Simulation summary

The reaction Hf(NMe2)4 → HfC8H24N4(H2)* (in which the surface's O-H bond parts, with what it took from the surface in brackets; Hf(NMe2)4 = tetrakis(dimethylamido)hafnium) at a full inhibitor layer of (dimethylamino)trimethylsilane (bound by SiMe3(NMe2) + H* → SiC3H9* + C2H7N; 2.7 per nm²) on amorphous WO3 with 4.1 OH/nm² (model of the native oxide on W) (A = 1.46 nm² per cell) was studied in r2SCAN+rVV10 (remark: not checked against measurements; one patch of a glass that a learned potential made), where its ΔE, separated reactants → adsorbed products equals 1.14 eV. CH2NH(a) → CHNH(a) + H(a) on IrAl(110)-Al/Ir was studied in rev-vdW-DF2 (remark: not checked against measurements), where its reaction energy E_rxn, non-interacting separate adsorbates equals -0.30 eV. the bond scission of adsorbed CH2C(O)CHC(CH2)O that gives CH2C(O)CHC(CH)O* and H* on ruthenium (0001) was studied in r2SCAN+rVV10//rev-vdW-DF2 (remark: not checked against measurements), where its reaction energy E_rxn, non-interacting separate adsorbates equals 0.42 eV. the reaction AlH(CH3)2* → AlH(CH3)* + CH3* on Al/Ni-terminated NiAl(110) precovered with 12.8 Al per nm² (0.94 nm² cell) was studied in r2SCAN+rVV10//rev-vdW-DF2 (remark: this method puts whole depositions too far uphill; an adsorbed state may be short-lived; the surface itself rearranges), where its reaction energy E_rxn, non-interacting separate adsorbates equals 0.00 eV.